DFT results

| Formula | Space group | System | Functional | Result |
|---|---|---|---|---|
| tetragonal Fr2PoCl4Br2 | I4/mmm | - | r2SCAN | harmonic mean of the directional hole effective masses 1.889 m_0 |
| SrCaHgAs2 | Cmc21 | - | MACE-MPA-0 (machine-learned potential) | formation energy -0.88 eV per atom |
| monoclinic Cd3Hg3S5Te | Cm | lithium-on-mercury substitution (next to 4 S), 1 in 9 | r2SCAN | unit-cell edge length a 7.338 Å; unit cell dimension b 12.64 Å; unit cell dimension c 6.931 Å; doped-site bond distance d_avg, averaged over the 4 nearest neighbours 2.485 Å; relative change in volume per atom -1.367 % |
| AgZnCdGaTe4 | Pm | - | vdW-DF2 | G_VRH 10.87 GPa; E_Hill 28.99 GPa; highest zone-center phonon frequency of the computed cell 183.3 cm-1; Voigt-Reuss-Hill Poisson ratio ν_VRH 0.334; polycrystalline P-wave velocity 2.950 km/s; transverse sound velocity v_t of the polycrystalline aggregate 1.472 km/s |
| tetragonal Hg7STe6 | I-4m2 | gold-on-mercury substitution (site 4 of 4), 1 in 14 | r2SCAN+rVV10 | calculated energy of the lowest unoccupied state relative to the highest occupied state 0.000 eV |
| monoclinic Ta2W3S5Se5 | Cm | neutral native tungsten interstitial, 30-atom cell, from the pure elements | r2SCAN+D3(BJ) | E_f 1.56 eV |
| monoclinic Ti7Mn2 | C2/m | - | SevenNet-0 (machine-learned potential) | mean atomic volume 15.4 Å³ per atom |
| SrUSe2O8 | P-1 | neutral O vacancy (site 3 of 8), 24-atom cell | PBEsol | average outward displacement of the defect's nearest neighbors -0.172 Å; greatest distance moved by any host atom 0.373 Å |